Simulation summary

Task: estimate the r2SCAN meta-GGA result for C12H22CaO14 (space group C2).
Answer: refractive index for light polarized at θ = 55° from z and φ = 0° from x 1.540, refractive index for light polarized along the b axis 1.597 and refractive index for light polarized at θ = 35° from z and φ = 180° from x 1.618

Q: What does r2SCAN meta-GGA give for ScNbIr2Bi2 (space group Pmn21, no. 31) (at 600 K)?
A: The lattice thermal conductivity κL in the a direction is 4.3 W/(m K), the κL along b is 3.8 W/(m K) and the lattice part of the thermal conductivity along c is 4.3 W/(m K).